DFT results

At the optB88-vdW//rev-vdW-DF2 level, adsorbed SiH₂Cl₂ on Me-amd-precovered (3.2 nm⁻²) Co/Si-terminated CoSi(100) (1.56 nm² cell, Me-amd: N,N'-dimethylacetamidinate) (remark: the same calculation in rev-vdW-DF2 missed its lab check on clean surfaces; it may split as it lands; an adsorbed state may be short-lived; the layer has a lower arrangement that the search missed; the clean surface's cell may differ in width; it binds differently on the clean surface) shows a change in adsorption energy relative to the clean surface (positive = weaker binding) of 1.01 eV.